First-principles data

gaseous InF2Br, name: bromodifluoroindium by ωB97M-V//ωB97X-D3(BJ) → In 5s character of the added electron's orbital in the geometry-optimised anion 45 %, In 5p character of the added electron's orbital in the geometry-optimised anion 19 %, Br 4p character of the added electron's orbital in the geometry-optimised anion 16 %, F 2p character of the added electron's orbital in the geometry-optimised anion 13 %, share of the attached electron's orbital in the relaxed anion not accounted for by the isolated atoms' occupied shells 7 %, rms radius of the anion orbital holding the extra electron after geometry relaxation 2.0 Å
gaseous InMeBr2, name: dibromo(methyl)indium by ωB97M-V//ωB97X-D3(BJ) → In 5s character of the added electron's orbital in the geometry-optimised anion 31 %, In 5p character of the added electron's orbital in the geometry-optimised anion 29 %, Br 4p character of the added electron's orbital in the geometry-optimised anion 18 %, C 2p character of the added electron's orbital in the geometry-optimised anion 10 %, share of the attached electron's orbital in the relaxed anion not accounted for by the isolated atoms' occupied shells 8 %, rms radius of the anion orbital holding the extra electron after geometry relaxation 2.2 Å
gaseous InCl(OEt), name: chloro(ethoxo)indium by ωB97M-V//ωB97X-D3(BJ) → In 5s character of the added electron's orbital in the geometry-optimised anion 45 %, In 5p character of the added electron's orbital in the geometry-optimised anion 19 %, O 2p character of the added electron's orbital in the geometry-optimised anion 15 %, Cl 3p character of the added electron's orbital in the geometry-optimised anion 13 %, rms radius of the anion orbital holding the extra electron after geometry relaxation 2.1 Å
gaseous InF3(NHMe2), name: (dimethylamine)trifluoroindium by ωB97M-V//ωB97X-D3(BJ) → In 5s character of the added electron's orbital in the geometry-optimised anion 48 %, In 5p character of the added electron's orbital in the geometry-optimised anion 23 %, F 2p character of the added electron's orbital in the geometry-optimised anion 21 %, share of the attached electron's orbital in the relaxed anion not accounted for by the isolated atoms' occupied shells 6 %, rms radius of the anion orbital holding the extra electron after geometry relaxation 1.9 Å
gaseous InF(OH)2, name: fluorodihydroxoindium by ωB97M-V//ωB97X-D3(BJ) → In 5s character of the added electron's orbital in the geometry-optimised anion 42 %, In 5p character of the added electron's orbital in the geometry-optimised anion 22 %, O 2p character of the added electron's orbital in the geometry-optimised anion 17 %, F 2p character of the added electron's orbital in the geometry-optimised anion 6 %, share of the attached electron's orbital in the relaxed anion not accounted for by the isolated atoms' occupied shells 9 %, rms radius of the anion orbital holding the extra electron after geometry relaxation 1.9 Å
gaseous In(OMe)2, name: dimethoxoindium by ωB97M-V//ωB97X-D3(BJ) → In 5s character of the added electron's orbital in the geometry-optimised anion 44 %, O 2p character of the added electron's orbital in the geometry-optimised anion 26 %, In 5p character of the added electron's orbital in the geometry-optimised anion 20 %, rms radius of the anion orbital holding the extra electron after geometry relaxation 2.1 Å
gaseous In(OiPr)3, name: triisopropoxoindium by ωB97M-V//ωB97X-D3(BJ) → In 5s character of the added electron's orbital in the geometry-optimised anion 35 %, In 5p character of the added electron's orbital in the geometry-optimised anion 29 %, O 2p character of the added electron's orbital in the geometry-optimised anion 24 %, C 2p character of the added electron's orbital in the geometry-optimised anion 4 %, share of the attached electron's orbital in the relaxed anion not accounted for by the isolated atoms' occupied shells 4 %, rms radius of the anion orbital holding the extra electron after geometry relaxation 2.0 Å
gaseous InMeCl2, name: dichloro(methyl)indium by ωB97M-V//ωB97X-D3(BJ) → In 5s character of the added electron's orbital in the geometry-optimised anion 32 %, In 5p character of the added electron's orbital in the geometry-optimised anion 30 %, Cl 3p character of the added electron's orbital in the geometry-optimised anion 15 %, C 2p character of the added electron's orbital in the geometry-optimised anion 11 %, share of the attached electron's orbital in the relaxed anion not accounted for by the isolated atoms' occupied shells 8 %, rms radius of the anion orbital holding the extra electron after geometry relaxation 2.1 Å
gaseous In(SH)2, name: bis(sulfanyl)indium by ωB97M-V//ωB97X-D3(BJ) → In 5s character of the added electron's orbital in the geometry-optimised anion 39 %, S 3p character of the added electron's orbital in the geometry-optimised anion 35 %, In 5p character of the added electron's orbital in the geometry-optimised anion 21 %, share of the attached electron's orbital in the relaxed anion not accounted for by the isolated atoms' occupied shells 5 %, rms radius of the anion orbital holding the extra electron after geometry relaxation 2.3 Å
gaseous InFI2, name: fluorodiiodoindium by ωB97M-V//ωB97X-D3(BJ) → In 5s character of the added electron's orbital in the geometry-optimised anion 37 %, I 5p character of the added electron's orbital in the geometry-optimised anion 32 %, In 5p character of the added electron's orbital in the geometry-optimised anion 20 %, F 2p character of the added electron's orbital in the geometry-optimised anion 5 %, share of the attached electron's orbital in the relaxed anion not accounted for by the isolated atoms' occupied shells 6 %, rms radius of the anion orbital holding the extra electron after geometry relaxation 2.4 Å
gaseous InCl2(NSi2H6), name: dichloro(disilylamido)indium by ωB97M-V//ωB97X-D3(BJ) → In 5s character of the added electron's orbital in the geometry-optimised anion 37 %, In 5p character of the added electron's orbital in the geometry-optimised anion 25 %, Cl 3p character of the added electron's orbital in the geometry-optimised anion 21 %, N 2p character of the added electron's orbital in the geometry-optimised anion 7 %, share of the attached electron's orbital in the relaxed anion not accounted for by the isolated atoms' occupied shells 6 %, rms radius of the anion orbital holding the extra electron after geometry relaxation 2.1 Å
gaseous InF3(SMe2), name: (dimethyl sulfide)trifluoroindium by ωB97M-V//ωB97X-D3(BJ) → In 5s character of the added electron's orbital in the geometry-optimised anion 48 %, In 5p character of the added electron's orbital in the geometry-optimised anion 23 %, F 2p character of the added electron's orbital in the geometry-optimised anion 21 %, share of the attached electron's orbital in the relaxed anion not accounted for by the isolated atoms' occupied shells 5 %, rms radius of the anion orbital holding the extra electron after geometry relaxation 1.9 Å
gaseous In(NCO)3, name: tris(isocyanato)indium by ωB97M-V//ωB97X-D3(BJ) → In 5s character of the added electron's orbital in the geometry-optimised anion 41 %, In 5p character of the added electron's orbital in the geometry-optimised anion 27 %, N 2p character of the added electron's orbital in the geometry-optimised anion 13 %, O 2p character of the added electron's orbital in the geometry-optimised anion 6 %, share of the attached electron's orbital in the relaxed anion not accounted for by the isolated atoms' occupied shells 5 %, rms radius of the anion orbital holding the extra electron after geometry relaxation 2.1 Å
gaseous InCl2(OH2), name: aquadichloroindium by ωB97M-V//ωB97X-D3(BJ) → In 5s character of the added electron's orbital in the geometry-optimised anion 47 %, Cl 3p character of the added electron's orbital in the geometry-optimised anion 35 %, In 5p character of the added electron's orbital in the geometry-optimised anion 14 %, rms radius of the anion orbital holding the extra electron after geometry relaxation 2.2 Å
gaseous InCl2(OMe), name: dichloro(methoxo)indium by ωB97M-V//ωB97X-D3(BJ) → In 5s character of the added electron's orbital in the geometry-optimised anion 38 %, In 5p character of the added electron's orbital in the geometry-optimised anion 26 %, Cl 3p character of the added electron's orbital in the geometry-optimised anion 21 %, O 2p character of the added electron's orbital in the geometry-optimised anion 6 %, share of the attached electron's orbital in the relaxed anion not accounted for by the isolated atoms' occupied shells 7 %, rms radius of the anion orbital holding the extra electron after geometry relaxation 2.1 Å
gaseous InMe(OiPr), name: isopropoxo(methyl)indium by ωB97M-V//ωB97X-D3(BJ) → In 5s character of the added electron's orbital in the geometry-optimised anion 34 %, In 5p character of the added electron's orbital in the geometry-optimised anion 30 %, C 2p character of the added electron's orbital in the geometry-optimised anion 23 %, C 2s character of the added electron's orbital in the geometry-optimised anion 4 %, share of the attached electron's orbital in the relaxed anion not accounted for by the isolated atoms' occupied shells 4 %, rms radius of the anion orbital holding the extra electron after geometry relaxation 2.2 Å